Calculated properties

compound; symmetry; system; theory; result
Ag1 F6 Rh1; R-3, rhombohedral; Cu-for-Ag substitution (CuAg), 1 out of 4; PBEsol; "density of electronic states g(E) within roughly 0.4 eV on either side of the Fermi level 0.667 states/eV per atom; spin polarisation near the Fermi level -47.90 %; net magnetic moment of the simulation cell (spin only) 7.948 μB; maximum local spin moment 0.791 μB"
Ag1 Hg1 La4 Mg1 Sn1; Pmmm, orthorhombic; -; r²SCAN+D3(BJ); density of electronic states g(E) within roughly 0.4 eV on either side of the Fermi level 0.891 states/eV per atom
Ge5 Si1 Ta10; I422, tetragonal; Ga-for-Ge substitution (GaGe) (9-fold site), 5% Ga substitution; WC; density of electronic states g(E) within roughly 0.4 eV on either side of the Fermi level 0.379 states/eV per atom
Nd1 Pt5; P6/mmm, hexagonal; -; MS0; "density of electronic states g(E) within roughly 0.4 eV on either side of the Fermi level 1.065 states/eV per atom; spin polarisation near the Fermi level 44.43 %; maximum local spin moment 2.826 μB"
Pt2 S3 Se5 Sn2; P3m1, trigonal; Ga-for-Pt substitution (GaPt) (next to 6 Se), 1 out of 6; r²SCAN+rVV10; density of electronic states g(E) within roughly 0.4 eV on either side of the Fermi level 0.194 states/eV per atom
Mn1 Ru5; P2/m, monoclinic; -; TASK; "density of electronic states g(E) within roughly 0.4 eV on either side of the Fermi level 0.918 states/eV per atom; spin polarisation near the Fermi level 6.82 %; maximum local spin moment 3.573 μB"
Ag1 Ba2 Ga3; Fmmm, orthorhombic; Sr-for-Ba substitution (SrBa) (next to 2 Ag and 10 Ga), 1 out of 8; PBEsol; density of electronic states g(E) within roughly 0.4 eV on either side of the Fermi level 0.714 states/eV per atom
Ca1 P2 Zr1; R-3m, rhombohedral; Ti-for-Zr substitution (TiZr), 1 out of 7; HSE12s; density of electronic states g(E) within roughly 0.4 eV on either side of the Fermi level 0.098 states/eV per atom
Co3 Ni1; P6_3/mmc, hexagonal; neutral Ni-site vacancy (VNi), 24 atoms/cell; vdW-DF-cx; "density of electronic states g(E) within roughly 0.4 eV on either side of the Fermi level 0.950 states/eV per atom; spin polarisation near the Fermi level -55.90 %; net magnetic moment of the simulation cell (spin only) 32.63 μB; maximum local spin moment 1.665 μB"
A15 Mo3Ir; -; -; MVS; density of electronic states g(E) within roughly 0.4 eV on either side of the Fermi level 1.033 states/eV per atom
Ta5MoN6; P31m; neutral H interstitial, 36-atom cell; BEEF-vdW; density of electronic states g(E) within roughly 0.4 eV on either side of the Fermi level 0.369 states/eV per atom
La3Ni2N3Sb2; I4/mmm; -; r²SCAN; density of electronic states g(E) within roughly 0.4 eV on either side of the Fermi level 0.271 states/eV per atom
C1 Mo1 N1 Ti1; P6_3mc, hexagonal; -; v2-sregTM; "density of electronic states g(E) within roughly 0.4 eV on either side of the Fermi level 0.550 states/eV per atom; spin polarisation near the Fermi level 1.67 %; maximum local spin moment 0.503 μB"
Al6 Ru1; Cmcm, orthorhombic; Ge-for-Ru substitution (GeRu), 1 out of 4; r²SCAN+rVV10; density of electronic states g(E) within roughly 0.4 eV on either side of the Fermi level 0.348 states/eV per atom
Ag1 Bi1 In4 Ni6; Imm2, orthorhombic; Co-for-Ni substitution (CoNi) (site 1 of 2), 1 out of 18; HSEsol; density of electronic states g(E) within roughly 0.4 eV on either side of the Fermi level 0.333 states/eV per atom
Zr3Ti3CoSe2; P-62m; Cl substituting for Se, 8.33% Cl; PBEsol; density of electronic states g(E) within roughly 0.4 eV on either side of the Fermi level 0.813 states/eV per atom
Ga3 Ti12 Zn1; P4/mmm, tetragonal; neutral Zn-on-Ti antisite (ZnTi) (site 2 of 5), 32 atoms/cell; SOGGA; density of electronic states g(E) within roughly 0.4 eV on either side of the Fermi level 1.107 states/eV per atom
NbMoS2Se2; Pmm2; neutral H interstitial, 24-atom cell; HSE06+D3(BJ); density of electronic states g(E) within roughly 0.4 eV on either side of the Fermi level 0.252 states/eV per atom
Ge3 Ni6 Pt2 Si5; Pm, monoclinic; neutral Ni-site vacancy (VNi) (site 5 of 6), 32 atoms/cell; r²SCAN; density of electronic states g(E) within roughly 0.4 eV on either side of the Fermi level 0.300 states/eV per atom
β-MoB2; -; Zn-for-Mo substitution (ZnMo), 1 out of 8; BEEF-vdW; density of electronic states g(E) within roughly 0.4 eV on either side of the Fermi level 0.251 states/eV per atom
EuGe2-type BaSi2; -; neutral Ni interstitial (Ni_i), 54 atoms/cell; PBEsol; density of electronic states g(E) within roughly 0.4 eV on either side of the Fermi level 0.361 states/eV per atom
MoN; P3m1; Fe substituting for Mo, 1 in 18; PBEsol; "density of electronic states g(E) within roughly 0.4 eV on either side of the Fermi level 0.522 states/eV per atom; spin polarisation near the Fermi level -7.75 %; net magnetic moment of the simulation cell (spin only) 2.803 μB; maximum local spin moment 2.729 μB"
Hf3 Se5 Te3 Ti1; P3m1, trigonal; Cl-for-Se substitution (ClSe) (site 5 of 5), 5% Cl substitution; HSE03; density of electronic states g(E) within roughly 0.4 eV on either side of the Fermi level 0.279 states/eV per atom
Al1 In3 P4; R-3m, rhombohedral; neutral H interstitial (H_i), 32 atoms/cell; r²SCAN+SOC; density of electronic states g(E) within roughly 0.4 eV on either side of the Fermi level 0.301 states/eV per atom